Simulation summary

At the HSE06 + one-dimensional multiphonon theory level, a defect pair of interstitial copper and a scandium-for-hafnium substitution (Cu_i–Sc_Hf) in monoclinic hafnium dioxide (M_tot = 1 μ_B at q = +1, M_tot = 0 μ_B at q = 0) (remark: other routes probably dominate; depends on where the coupling is taken; such values missed their lab check badly, and real capture can be far faster) shows a direct MPE electron capture cross section at room temperature (initial charge +1) of 5.3e-20 cm², a direct MPE electron capture cross section at 150 K (initial charge +1) of 1.5e-20 cm², a direct MPE electron capture cross section at 450 K (initial charge +1) of 2.6e-19 cm², a nonradiative electron capture coefficient at room temperature, direct multiphonon emission, for a center initially in charge state +1 of 5e-13 cm³/s and an apparent activation energy for thermally activated electron capture, from σ_n(T) near 300 K, capture at charge +1 of 0.08 eV.
At the r2SCAN+rVV10 on rev-vdW-DF2 geometries level, an ordered monolayer of the phosphonic acid C12H11O3P (R-PO(OH)2 → RPO3H* + ½ H2, R = biphenyl-4-yl) on (111) face of bare rhodium (packing density 3.22 molecules/nm², 1 per supercell) (remark: not checked against measurements) shows a ΔE_rxn per molecule (vs uncoated surface + gas, negative if favourable) of -2.34 eV and a WF of the uncoated surface of 5.25 eV.
According to r2SCAN+rVV10, the band of the antisymmetric deformation of SiH3 bonded to Ge (mixed with the antisymmetric deformation of SiH3 bonded to Si; 2 modes per cell) at the reacting site after the step Si2H6(g) → SiH3* + SiH3* (at two bonded surface atoms (bare Si and bare Ge)) on Si(110) slab with H atoms on the remaining surface sites (cell area 1.3 nm²) (remark: the product may have lower forms) has a portion of the band attributable to the stated motion of 54 %.
According to LAK on r2SCAN geometries, an O atom (bonded to 3 Ga; 2.83 Å from the defect) at an O vacancy holding one H (charge +1; as H on metal; the missing O was bonded to 3 Ga; nearest metals Ga at 1.8 Å, Ga at 1.8 Å, Ga at 3.3 Å, Ga at 3.4 Å and Ga at 3.4 Å) in amorphous 1:3:2 indium-gallium-zinc oxide (remark: such values missed their lab check; a learned potential made the glass) has a C_Q(¹⁷O) of 6.36 MHz.
According to LAK on r2SCAN geometries, an O atom (neighbours In at 2.08 Å (which has 5 O), In at 2.12 Å (5 O), In at 2.12 Å (5 O); 2.68 Å from the defect) at an O vacancy (charge +2; the missing O was bonded to 3 In; nearest metals In at 2.4 Å, In at 2.6 Å, In at 2.8 Å, In at 2.8 Å and Ga at 2.9 Å) in a-In-Ga-O (cation ratio In:Ga = 3:1) (remark: such values missed their lab check; a learned potential made the glass) has a C_Q(¹⁷O) of 5.73 MHz and a quadrupolar asymmetry parameter η_Q of 0.13.
At the r2SCAN+rVV10 level, diffusion of the interstitial C along the coincidence interface of tetragonal MoSi2(110) with two sheets of graphene (matched at 4:13 surface cells, rotated by 13.9°, graphene strained by 2.1% and 1.8%) (remark: the same calculation in r2SCAN missed its lab check; an idealized interface) shows a ΔE_m ([-111]) of 1.65 eV, an in-plane migration barrier perpendicular to [-111] of 1.65 eV, a lowest activation energy for migration along the boundary minus that in the bulk of 1.13 eV and a migration barrier in the easiest direction minus the bulk's, plus the segregation energy of -2.78 eV.
At the r2SCAN ΔSCF on r2SCAN+rVV10 geometries level, a C atom (bonded to 2 O and C) of intact adsorbed tBuCOOH on hydroxylated monoclinic ZrO2(-111) surface (4.5 bridging OH/nm²) (surface coverage 0.75 nm⁻²) (remark: not checked against measurements; at best metastable, as a reacted form is lower) shows an initial-state part of the C 1s shift (relative to C bonded to 2 O and C in gaseous tBuCOOH) of 0.75 eV.
At the r2SCAN meta-GGA level, a Ga atom (bonded to 5 O; 3.32 Å from the defect) at an O vacancy (charge 0; the missing O was bonded to 3 Ga; nearest metals Ga at 2.1 Å, Ga at 2.1 Å, Ga at 2.3 Å, Ga at 3.0 Å and Ga at 3.2 Å) in amorphous Ga2O3 (remark: not checked against measurements; a learned potential made the glass; with the core hole its sign may differ) shows an initial-state Ga 1s core-level shift (CLS) from the mean Ga binding energy in the defect-free film of 0.09 eV and a Ga 1s binding energy shift in the initial-state approximation, relative to the same atom without the defect of 0.03 eV.
At the r2SCAN meta-GGA level, a Ga atom (with a share of the trapped electrons; neighbours O at 1.90, 1.97, 1.97 and 2.00 Å; nearest metal Ga at 2.91 Å; 1.83 Å from the defect) at an O vacancy (charge 0; the missing O was bonded to 1 In and 2 Ga; nearest metals In at 1.6 Å, Ga at 1.8 Å, Ga at 2.1 Å, In at 2.9 Å and In at 3.6 Å) in amorphous 2:3:1 indium-gallium-zinc oxide (remark: a learned potential made the glass) shows a change in s-orbital occupation in the atomic sphere relative to the same atom in the defect-free structure of 0.05.
According to r2SCAN+rVV10, the reaction H2 → H* + H* (dissociative adsorption) on adsorbate-free Ge(100) reconstructed p(2×2) with buckled dimers (1.28 nm² surface cell) (remark: not checked against measurements) has a precursor-state adsorption energy before reaction (negative = bound) of -0.06 eV, an E_rxn (product vs. separated reactants) of -1.03 eV and an energy of the product at the best site found, relative to the separated reactants of -1.25 eV.
At the CCSD(T)//ωB97X-D3(BJ) level, gas-phase silyl group transfer between NiCl2 and Si2Cl6 producing Ni(SiCl3)Cl and SiCl4 (remark: not checked against measurements; a large T1 diagnostic; an atom bridges the metal and another atom in the product) shows a ΔH of reaction at 298 K of -31.6 kJ/mol.
According to rev-vdW-DF2, Al(acac)Cl* dissociation to AlCl* and acac* on Al/Ru-terminated RuAl(110) (acac: acetylacetonate) (remark: this method missed its lab check; DFT didn't follow the whole path) has a reaction barrier measured from the adsorbed reactant of 0.69 eV.
According to ωB97M-V without VV10//ωB97X-D3(BJ), gaseous SeMe(OtBu) (name: (tert-butoxo)(methyl)selenium) (remark: not checked against measurements) has a mean electronic polarisability at zero frequency of 14.4 Å^3.
At the LAK + Landauer transport level, Si at the Σ7 (321)[-111] symmetric tilt grain boundary in bcc W (substituting for W, 1.06 solute atoms per nm²) (remark: the same calculation in r2SCAN missed its lab check on pure metals' clean boundaries; may not be converged) shows a change in specific resistance relative to the clean grain boundary of 0.24 fΩ m², an ASR (area-specific resistance) of 1.61 fΩ m², an average reflection probability R of 54.0 % and a conductance per area from the Landauer formula of 0.3343 ×10¹⁵ S/m².
At the ωB97X-D3(BJ) level, the reactant complex of the gas-phase abstraction Ru(chd)(CO)3 + F → Ru(cyclo[CH2CHCHCHCHCH])(CO)3 + HF (doublet; chd: 1,3-cyclohexadiene) shows an entropy change from the isolated reactants at 298 K and 1 bar of -97.2 J/(mol K), a d(Ru–F) of the additional bond between the reactants of 1.99 Å, a Mayer bond index of the additional Ru–F bond joining the two reactants of 0.65, a sum of Hirshfeld charges on the atoms of the first reactant of 0.37 e and a net unpaired spin population on the atoms from the first reactant of 0.97.
At the TASK on r2SCAN geometries level, F-43m GaP containing 3.9×10²⁰ cm⁻³ of Se_P defects (1.56% of P sites) (neutral dopants arranged periodically, fixed undoped r2SCAN cell, without spin-orbit interaction) (remark: the same calculation in HSE06 missed its lab check) shows an optical mass m_opt of the unperturbed host bands filled to the same electron concentration of 0.356 m_0 and a rigid-band unscreened plasma energy of the pristine host at equal electron density of 1.22 eV.
At the DD-r2SCAN level, a palladium-for-gallium substitution (Pd_Ga) in CuAu-I ordered In0.5Ga0.5As (M_tot = 0 μ_B at q = +1, M_tot = 1 μ_B at q = 0) shows a charge-state transition level (+/0) referenced to the VBM of 0.10 eV and a charge-state transition level (+/0) under the CBM of 0.55 eV.
At the harmonic transition-state theory on r2SCAN+rVV10//rev-vdW-DF2 level, IrH(PF3)4* → Ir(PF3)4* + H* on Ir(111) already carrying 3.7 × 10¹⁴ N adatoms/cm² (surface cell area 1.61 nm²) (remark: the same calculation in rev-vdW-DF2 missed its lab check on clean surfaces' barriers; an adsorbed state may be short-lived; the barrier may be too low, as DFT didn't follow the whole path) shows a 200 °C forward rate constant, log10(k/s⁻¹) of 9.1, a 300 °C forward rate constant, log10(k/s⁻¹) of 9.6, a 400 °C forward rate constant, log10(k/s⁻¹) of 10.0 and a log10 of the reverse rate constant in s⁻¹ at 300 °C, per site at unit coverages of 3.7.
At the PBE0-D3(BJ)/SMD//B3LYP-D4 level, HF2⁻ attack on a Si(OH)2F-OSi(OH)3 cluster representing SiO2 with Si–O bond rupture in aqueous medium (1 additional explicit water molecule(s), etchant 1 mol/L, associative pathway) (remark: this method missed its lab check; with so few waters the barrier may be far off) shows an effective activation Gibbs energy at 25 °C (maximum rise above the lowest preceding minimum, reactants included) of 45.8 kJ/mol and a per-bond log10 TST rate (rate in s⁻¹) for 1 M etchant at T = 25 °C of 4.8.
According to r2SCAN meta-GGA, an In atom (bonded to 5 O; 3.78 Å from the defect) at an O vacancy holding two H (charge 0; as two H on metals; the missing O was bonded to 1 Ga and 2 Zn; nearest metals Ga at 1.9 Å, Zn at 1.9 Å, Zn at 2.1 Å, Zn at 3.1 Å and Ga at 3.3 Å) in amorphous 1:1:2 indium-gallium-zinc oxide (remark: not checked against measurements; a learned potential made the glass; with the core hole its sign may differ) has an initial-state In 1s core-level shift (CLS) from the mean In binding energy in the defect-free film of 0.25 eV and an In 1s binding energy shift in the initial-state approximation, relative to the same atom without the defect of -0.05 eV.
At the r2SCAN+rVV10 level, the band of the Si-O stretch of OH bonded to Si (mixed with the motion of the slab's own bonds; bend of OH bonded to Si; the higher in wavenumber of 2 such; 6 modes per cell) at the reacting site after the step Hf-O-H* + ZrCl4 → Hf-O-ZrCl3* + HCl (earlier: HfCl4 binds at O-H and loses Cl as HCl, then H2O replaces the grafted group's Cl with OH, releasing HCl (three times)) on Q³ α-cristobalite SiO2(101) surface (4.9 SiOH nm⁻²) (cell area 1.6 nm²) (remark: such values missed their lab check in r2SCAN+rVV10; the product may have lower forms) shows an ω_harm (intensity-weighted mean) of 971 cm⁻¹ and a harmonic freq. (deuterated, H → D) of 947 cm⁻¹.
At the RPBE//rev-vdW-DF2 level, the reaction H2O* → OH* + H* on Mo(110) precovered with 2.3 acac per nm² (1.75 nm² cell, acac: acetylacetonate) (remark: the layer rearranges into a lower form than its reference; the layer has a lower arrangement that the search missed; the barrier may be too high, as the path starts above the reactants' lowest state) shows a reverse activation energy relative to the separately adsorbed products of 1.67 eV.
According to r2SCAN+rVV10, O adsorbed on clean GaAs(110), coverage 13.3 nm⁻² (1.35 nm² surface cell) (remark: a rebuilt layer, which a real surface needn't reach) has a no. of broken back bonds (whole cell) of 18.
At the rev-vdW-DF2 level, Ru(CH3)(CO)2* → Ru(CO)2* + CH3* on Ru(0001) (remark: this method missed its lab check; a ligand is bound by another atom than usual) shows a reaction barrier measured from the adsorbed reactant of 0.29 eV.